TM run on rhombohedral Ga3In4As6Sb in R3m, No. 160, neutral Sb-on-In antisite defect (site 4 of 4), 42 atoms per supercell (remark: doubtful) finished: net spin magnetisation per cell = 0.250 μB, highest spin magnetic moment among all atomic sites = 0.041 μB
r2SCAN+rVV10 run on FeGa3 in P42/mnm, Hg substituting for Ga (3-fold site), 1 in 24 (remark: doubtful) finished: net spin magnetisation per cell = 1 μB, highest spin magnetic moment among all atomic sites = 0.971 μB
DFT-PBEsol run on rock-salt BaO, As substituting for O, 1/16 substitution finished: net spin magnetisation per cell = 1 μB, highest spin magnetic moment among all atomic sites = 0.497 μB
mBEEF run on delafossite LaCuO2 in R-3m, V substituting for Cu, 1 in 8 finished: net spin magnetisation per cell = 2 μB